First-principles data

When an O atom (bonded to 1 In, 1 Ga and 2 Zn; 3.40 Å from the defect) at an O vacancy holding one H (charge +1; as H on metal; the missing O was bonded to 2 In and 2 Zn; nearest metals In at 2.0 Å, Zn at 2.2 Å, Zn at 2.2 Å, In at 2.6 Å and Zn at 3.2 Å) in amorphous-phase InGaZnO4 is calculated with r²SCAN (remark: not checked against measurements; a learned potential made the glass; without the cell's charged background, about 0.2 eV higher per unit of positive charge; with the core hole its sign may differ), the O 1s BE shift (initial state only) vs. mean O BE of the defect-free film is 0.44 eV and the defect-induced initial-state shift in the O 1s binding energy of the same atom is 0.13 eV.